First-principles data

Formula & Case & Method & Remark & Result \\
\hline
amorphous Ta2O5 & reaction Ta-O + HF → Ta-F + H-O of one molecule with one Ta-O bond, mean over 2 typical bonds & PBE0-D3(BJ) on r2SCAN+rVV10 geometries & barely checked against measurements; a learned potential made the glass; probably about 0.2 eV too low, to judge by coupled cluster on molecules; the search is unsure in glasses with a metal; many such bonds gave no path; the molecule may have easier ways to react; at some sites the attacked bond doesn't fully break; at some sites a higher saddle may lie on the way & energy of the transition state with respect to the separated reactants (free molecule and glass) 1.56 eV \\
Cu2O(100) with 5.6 bridging OH per nm² (a model of copper's native oxide) & reaction [C4H9S]* + MoCl5 → Cl* + [C4H9S]MoCl4 at a full inhibitor layer of butanethiol (bound by BuSH + OH* → C4H9S* + H2O; 5.6 per nm²), 1.43 nm² cell & rev-vdW-DF2//r2SCAN+rVV10 & not checked against measurements; a higher saddle may lie on the way; a surface atom is drawn up, over an unknown barrier; from a constrained structure, not a true saddle; includes a rearrangement of the surface; the top may be a constrained point on the way into the layer & TS energy relative to separated reactants 2.21 eV \\
a-HfO₂ (6.7 OH/nm²) & reaction O-H* + Hf(NEtMe)4 → O-Hf(NEtMe)3* + HNEtMe (Hf(NEtMe)4 = tetrakis(ethylmethylamido)hafnium) at a full inhibitor layer of acetic acid (bound by AcOH + OH* → C2H3O2* + H2O; 6.7 per nm²), less one molecule per cell,, slab cell with a surface area of 1.19 nm² & ωB97M-V//r2SCAN+rVV10 & not checked against measurements; a surface atom is drawn up, over an unknown barrier; from a constrained structure, not a true saddle; one patch of a glass that a learned potential made; the true top may be higher & TS energy relative to separated reactants -0.12 eV; ΔE‡ shift of the TS level by the inhibitor (inhibited − uninhibited, best site on each) 2.13 eV \\
clean Cu(111) surface & reaction [C6H6N]* + HfCpCl3 → Cl* + [C6H6N]Hf(C5H5)Cl2 (HfCpCl3 = trichloro(cyclopentadienyl)hafnium) at a full inhibitor layer of aniline (bound by aniline → C6H6N* + ½ H2; 5.4 per nm²), slab cell with a surface area of 1.48 nm² & r2SCAN+rVV10 & not checked against measurements; a surface atom is drawn up, over an unknown barrier; an inhibitor lifts off the surface, over an unknown barrier; from a constrained structure, not a true saddle; includes a rearrangement of the surface; the top may be a constrained point on the way into the layer; the true top may be higher & TS energy relative to separated reactants 1.57 eV; energy barrier with respect to the adsorbed state 2.04 eV \\
clean Mo(110) surface & reaction MoCp2H2 → MoH(C5H5)2* + H* (MoCp2H2 = bis(cyclopentadienyl)dihydridomolybdenum) at a full inhibitor layer of aniline (bound by aniline → C6H6N* + ½ H2; 2.6 per nm²), slab cell with a surface area of 1.54 nm² & optB88-vdW//r2SCAN+rVV10 & not checked against measurements; a spectator ligand has slipped on or left its metal; from a constrained structure, not a true saddle; the inhibitors move aside, over an unknown barrier & TS energy relative to separated reactants 2.44 eV; energy barrier with respect to the adsorbed state 3.29 eV; ΔE‡ shift of the TS level by the inhibitor (inhibited − uninhibited, best site on each) 5.19 eV \\
NH₂/NH-terminated amorphous Si₃N₄ (4.3 NH₂/nm², 4.3 NH/nm²) & reaction N-H* + Ru(tmm)(CO)3 → N-Ru(CO)3(tmm·H)* (Ru(tmm)(CO)3 = tricarbonyl(trimethylenemethane)ruthenium) at a full inhibitor layer of butyltrihydroxysilane (bound by Si(nBu)(OH)3 + NH2* → SiC4H11O3* + NH3; 3.4 per nm²), less one molecule per cell,, slab cell with a surface area of 1.16 nm² & r2SCAN+rVV10 & not checked against measurements; its edge-sharing tetrahedra may be unusually reactive; one patch of a glass that a learned potential made; the reference layer relaxed to a lower form; the slab has a lower form & TS energy relative to separated reactants 1.24 eV; energy barrier with respect to the adsorbed state 1.97 eV; ΔE‡ shift of the TS level by the inhibitor (inhibited − uninhibited, best site on each) 0.87 eV; energy of the adsorbed products relative to the separated reactants 0.63 eV \\
organosilicate glass (SiCOH) with two methyl groups to three Si (modelled as Si27C18O45H54) & reaction Si-O + HCl → Si-Cl + H-O of one molecule with one Si-O bond, at one 1.62 Å bond picked as typical, with the attacked Si bonded to 3 O and 1 C, and the leaving O to 2 Si at an angle of 150° to the bond & r2SCAN on r2SCAN+rVV10 geometries & barely checked against measurements; the glass is a bond-switching model; probably about 0.2 eV too low, to judge by coupled cluster on molecules & energy of the transition state with respect to the separated reactants (free molecule and glass) 1.54 eV; activation energy E_a from the lowest-energy pre-reaction state at the bond 1.72 eV \\
a-SiO₂ (4.1 OH/nm²) & reaction [C2H3O2]* + Ru(acac)3 → acac* + [C2H3O2]Ru(acac)2 (Ru(acac)3 = tris(acetylacetonato)ruthenium) at a full inhibitor layer of acetic acid (bound by AcOH + OH* → C2H3O2* + H2O; 3.4 per nm²), slab cell with a surface area of 1.45 nm² & r2SCAN+rVV10 & not checked against measurements; from a constrained structure, not a true saddle; one patch of a glass that a learned potential made; the slab has a lower form & TS energy relative to separated reactants 1.08 eV \\
a-Al₂O₃ (7.2 OH/nm²) & reaction O-H* + HfCl4 → O-HfCl3* + HCl at a full inhibitor layer of ethanol (bound by EtOH + OH* → C2H5O* + H2O; 5.4 per nm²), slab cell with a surface area of 1.11 nm² & ωB97M-V//r2SCAN+rVV10 & not checked against measurements; one patch of a glass that a learned potential made; the slab has a lower form & TS energy relative to separated reactants -0.23 eV; energy barrier with respect to the adsorbed state 0.95 eV; ΔE‡ shift of the TS level by the inhibitor (inhibited − uninhibited, best site on each) 1.69 eV; energy of the adsorbed products relative to the separated reactants -0.28 eV; ΔE_rxn (separated reactants → separated products) -0.25 eV \\
clean W(110) surface & reaction MoCl5 → MoCl4* + Cl* at a full inhibitor layer of pyrrole (bound by pyrrole → C4H4N* + ½ H2; 4.7 per nm²), less one molecule per cell,, slab cell with a surface area of 1.48 nm² & optB88-vdW//r2SCAN+rVV10 & not checked against measurements; from a constrained structure, not a true saddle & TS energy relative to separated reactants -1.80 eV; ΔE‡ shift of the TS level by the inhibitor (inhibited − uninhibited, best site on each) 4.19 eV \\
bare TiN(100) & reaction Ru(PhEt)(Et-chd) → Ru(PhEt)* + Et-chd* (Ru(PhEt)(Et-chd) = (1-ethyl-1,4-cyclohexadiene)(ethylbenzene)ruthenium), 1.16 nm² cell & rev-vdW-DF2//r2SCAN+rVV10 & r2SCAN+rVV10 missed its lab check on barriers; a lower path may exist; crowded by its periodic images; other bonds change too; the saddle may be that of another motion & TS energy relative to separated reactants 0.39 eV \\
clean Ru(0001) surface & reaction [C2H5O]* + Hf(NMe2)4 → NMe2* + [C2H5O]Hf(NMe2)3 (Hf(NMe2)4 = tetrakis(dimethylamido)hafnium) at a full inhibitor layer of ethanol (bound by EtOH → C2H5O* + ½ H2; 5.7 per nm²), slab cell with a surface area of 1.57 nm² & rev-vdW-DF2//r2SCAN+rVV10 & not checked against measurements; from a constrained structure, not a true saddle; the top may be a constrained point on the way into the layer & TS energy relative to separated reactants 1.43 eV \\
H-covered Si(001)-2×1 with unrebonded SB steps & reaction Cl(g) + H* → HCl(g) (abstraction by a radical) at a surface Si atom at a step's edge, 4.73 nm² cell & r2SCAN+rVV10 & this method missed its lab check on barriers; a barrierless path may exist; other bonds change too & transition state energy with respect to the isolated reactants -0.88 eV; reverse activation energy from the adsorbed products 0.48 eV \\
hydroxylated (1̄11) surface of monoclinic ZrO₂, with 4.5 bridging OH groups per nm² & reaction O-[C3H9Si]* + Hf(NMe2)4 → O-Hf(NMe2)3* + [C3H9Si]NMe2 (Hf(NMe2)4 = tetrakis(dimethylamido)hafnium) at a full inhibitor layer of (dimethylamino)trimethylsilane (bound by SiMe3(NMe2) + H* → SiC3H9* + C2H7N; 3.0 per nm²), less one molecule per cell,, slab cell with a surface area of 1.33 nm² & HSE06-D3(BJ)//r2SCAN+rVV10 & not checked against measurements; from a constrained structure, not a true saddle & TS energy relative to separated reactants 0.90 eV; energy barrier with respect to the adsorbed state 1.92 eV \\
phosphosilicate glass (PSG) with P:Si = 1:8 (Si₃₂P₄O₇₄ model) & reaction P-O + H2 → P-H + H-O of one molecule with one P-O bond, single reaction site chosen for low E_product, 1.58 Å bond, first shell of attacked P: 4 O, of leaving O: 1 P and 1 Si, θ(P–O–Si) = 147° & rev-vdW-DF2 on r2SCAN+rVV10 geometries & barely checked against measurements; the glass is a bond-switching model; probably about 0.2 eV too low, to judge by coupled cluster on molecules; the highest of 2 saddles; the H passes by way of another atom; a higher saddle may lie on the way & energy of the transition state with respect to the separated reactants (free molecule and glass) 2.07 eV; activation energy E_a from the lowest-energy pre-reaction state at the bond 2.06 eV \\
Si₂N₂O with an amorphous structure & reaction Si-N + NH3 → Si-NH2 + H-N of one molecule with one Si-N bond, one site selected as typical, initial bond length 1.69 Å, attacked Si linked to 1 O and 3 N, leaving-group N to 3 Si at 90° and 156° to the bond being broken & r2SCAN on r2SCAN+rVV10 geometries & barely checked against measurements; a learned potential made the glass; probably about 0.2 eV too low, to judge by coupled cluster on molecules; the attacked bond doesn't fully break; a higher saddle may lie on the way & energy of the transition state with respect to the separated reactants (free molecule and glass) 2.78 eV; activation energy E_a from the lowest-energy pre-reaction state at the bond 1.52 eV \\
hydrogenated amorphous SiCN with 21 atomic percent hydrogen (simulated as Si₄₆N₃₂C₂₆H₂₈) & reaction Si-H + H2O → Si-OH + H2 of one molecule with one Si-H bond, minimum over the sampled bonds of this type & r2SCAN on r2SCAN+rVV10 geometries & barely checked against measurements; the glass is a bond-switching model; this glass's gap and easiest reactions may be those of defects; probably about 0.2 eV too low, to judge by coupled cluster on molecules & energy of the transition state with respect to the separated reactants (free molecule and glass) 0.98 eV \\
bare tetragonal W2N(001), of the β-Mo2N type & reaction H2 → H* + H* (on the surface's metal atoms), slab cell with a surface area of 1.46 nm² & optB88-vdW//r2SCAN+rVV10 & r2SCAN+rVV10 missed its lab check on barriers; its electronic state is in doubt; the slab has a lower form & TS energy relative to separated reactants -0.55 eV \\
H-free amorphous silicon oxycarbide with 9 at.% C (Si₄₂C₁₀O₆₄ model) & reaction Si-C + NH3 → Si-NH2 + H-C of one molecule with one Si-C bond, for one 2.05 Å bond picked to give a low-energy transition state, where C bonded to 4 Si (at 100°, 101° and 113° to the bond) is displaced from Si bonded to 2 O and 2 C & r2SCAN+rVV10 & barely checked against measurements; the glass is a bond-switching model; probably about 0.2 eV too low, to judge by coupled cluster on molecules & energy of the transition state with respect to the separated reactants (free molecule and glass) 0.24 eV; activation energy E_a from the lowest-energy pre-reaction state at the bond 0.95 eV \\
Co native oxide surface model: wurtzite CoO(0001), 5.7 OH/nm², all bridging & reaction Hf(NEtMe)4 → Hf(NEtMe)3* + NEtMe* (with further changes of bonds; Hf(NEtMe)4 = tetrakis(ethylmethylamido)hafnium), slab cell with a surface area of 1.40 nm² & rev-vdW-DF2//r2SCAN+rVV10 & r2SCAN+rVV10 missed its lab check on barriers; a higher saddle may lie on the way; this method nearly closes the oxide's gap & TS energy relative to separated reactants -1.30 eV \\
OSG (SiCOH) with one methyl group per three Si atoms (modeled as Si₃₀C₁₀O₅₅H₃₀) & reaction Si-CH3 + NH3 → Si-NH2 + CH4 of one molecule with one Si-CH3 bond, representative scissile bond of 1.83 Å, attacked Si center bearing 3 O and 1 C, departing C bearing 3 H and 1 Si, angled 109°, 111° and 112° from that bond & r2SCAN on r2SCAN+rVV10 geometries & barely checked against measurements; the glass is a bond-switching model; probably about 0.2 eV too low, to judge by coupled cluster on molecules & energy of the transition state with respect to the separated reactants (free molecule and glass) 2.39 eV; activation energy E_a from the lowest-energy pre-reaction state at the bond 2.62 eV \\
SiOₓ glass (x = 1.75, simulated as Si₄₀O₇₀) & reaction Si-O + H2O → Si-OH + H-O of one molecule with one Si-O bond, single 1.63 Å bond picked for low TS energy, attacked Si 4-fold coordinated by O, leaving O 2-fold coordinated by Si, bond angle at that O 137° & r2SCAN on r2SCAN+rVV10 geometries & barely checked against measurements; the glass is a bond-switching model; probably about 0.2 eV too low, to judge by coupled cluster on molecules & energy of the transition state with respect to the separated reactants (free molecule and glass) 0.48 eV; activation energy E_a from the lowest-energy pre-reaction state at the bond 0.82 eV \\
amorphous MoO3 with 4.1 OH per nm² (a model of molybdenum's native oxide) & reaction O-H* + MoO2Cl2 → O-MoO2Cl* + HCl at a full inhibitor layer of butanethiol (bound by BuSH + OH* → C4H9S* + H2O; 4.1 per nm²), less one molecule per cell,, 1.46 nm² cell & optB88-vdW//r2SCAN+rVV10 & not checked against measurements; one patch of a glass that a learned potential made & TS energy relative to separated reactants -0.23 eV; energy barrier with respect to the adsorbed state 0.84 eV; ΔE‡ shift of the TS level by the inhibitor (inhibited − uninhibited, best site on each) -0.23 eV; energy of the adsorbed products relative to the separated reactants -0.23 eV; ΔE_rxn (separated reactants → separated products) 0.10 eV \\